Calculated properties

Q: What does HISS give for interstitial H atom in the vicinity of the a-Al₂O₃/a-InGaZnO₄ interface (site in a-InGaZnO₄ at 4.5 Å from interface no. 1, bound to 1 O in the +1 state and to 1 Ga in the -1 state) (remark: one site in one model; a metastable level in HSE06; the glass itself may hold the carrier; the H stays a proton, with its electrons on the stack's own atoms; the same calculation in HSE06 missed its lab check)?
A: The Et − Ev (0/-1), a-InGaZnO₄ is 2.57 eV.

Task: estimate the DFT-r2SCAN result for V_O + H near the interface of a-SiO₂ on a-InGaZnO₄ (model 2) (z = 0.4 Å into amorphous SiO₂, with z = 0 at interface 1) (remark: one site in one model; one charge is only metastable; the same calculation in HSE06 missed its lab check).
Answer: Et − Ev (0/-1), a-InGaZnO₄ 1.65 eV